Calculated properties

We ran RPBE on rescaled r2SCAN geometries on S trapped at a vacancy in Al [Fm-3m] (remark: not checked against measurements) and found that its log₁₀ c_v for 50% S trapping at 100 °C (c_v in vacancies per host atom) is -24.5, its log₁₀ c_v for 50% S trapping at 400 °C (c_v in vacancies per host atom) is -14.3 and its log₁₀ c_v for 50% S trapping at 800 °C (c_v in vacancies per host atom) is -9.6.
We ran r2SCAN+rVV10 on rescaled r2SCAN geometries on sulfur trapped by the rhodium vacancy in rhodium silicide RhSi [Pnma] (remark: not checked against measurements) and found that its log₁₀ c_v for 50% S trapping at 100 °C (c_v in vacancies per host atom) is -47.7, its log₁₀ c_v for 50% S trapping at 400 °C (c_v in vacancies per host atom) is -26.8 and its log₁₀ c_v for 50% S trapping at 800 °C (c_v in vacancies per host atom) is -17.1.